First-principles data

a-InGaZnO4 at a low density of 5.53 g/cm³, O atom (neighbours Ga at 1.84 Å (which has 3 O), Ga at 1.84 Å (4 O), Zn at 2.04 Å (5 O); 2.45 Å from the defect) at an O vacancy with one H 2.3 Å away (charge 0; as H on metal; the missing O was bonded to 1 Ga and 2 Zn; the metals nearest to the vacant site are Ga at 1.6 Å, Zn at 2.0 Å, Zn at 2.7 Å, Ga at 3.0 Å and Ga at 3.7 Å) | HSE06 on r2SCAN geometries (remark: not checked against measurements; a learned potential made the glass; the structure isn't a minimum in HSE06; it may ionize in a larger cell; this form is never the stable one in HSE06) | isotropic hyperfine interaction constant of the ¹⁷O nucleus: -38.9 MHz | smallest-magnitude principal value of the ¹⁷O hyperfine tensor: -29.5 MHz | ¹⁷O hyperfine principal value (intermediate in magnitude): -30.1 MHz | oxygen-17 principal hyperfine parameter A of largest magnitude: -57.2 MHz
amorphous In-Ga-Zn oxide (In:Ga:Zn = 1:2:1), O atom (neighbours Ga at 1.92 Å (which has 4 O), In at 2.23 Å (4 O), In at 2.23 Å (6 O); 3.18 Å from the defect) at an O vacancy with one H 3.8 Å away (charge 0; as H on metal; the missing O was bonded to 1 In and 2 Ga; the metals nearest to the vacant site are In at 1.5 Å, Ga at 1.8 Å, Zn at 2.3 Å, Ga at 2.8 Å and Zn at 3.7 Å) | DFT-r2SCAN (remark: not checked against measurements; a learned potential made the glass; this form is never the stable one in HSE06) | isotropic hyperfine interaction constant of the ¹⁷O nucleus: -36.2 MHz | smallest-magnitude principal value of the ¹⁷O hyperfine tensor: -19.6 MHz | ¹⁷O hyperfine principal value (intermediate in magnitude): -19.9 MHz | oxygen-17 principal hyperfine parameter A of largest magnitude: -69.2 MHz